Simulation summary

At the LAK on r2SCAN geometries level, an In atom (with a share of the trapped electrons; neighbours O at 2.18 and 2.19 Å; nearest metal Zn at 3.06 Å; 3.56 Å from the defect) at interstitial H (charge -1; as a hydroxyl; nearest metals Zn at 2.4 Å, In at 2.5 Å, Zn at 2.6 Å, Zn at 3.0 Å and In at 3.0 Å) in amorphous In-Ga-Zn-O (In:Ga:Zn = 2:1:2) (remark: such values missed their lab check, which had only other elements; a learned potential made the glass; it may ionize in a larger cell; metals trap two of the electrons, and in HSE06 such forms are almost never as stable as charge +1; includes a lasting rearrangement of the glass) shows a ¹¹⁵In nuclear quadrupole coupling constant (C_Q) of 350 MHz and an asymmetry parameter η of the electric field gradient tensor of 0.50.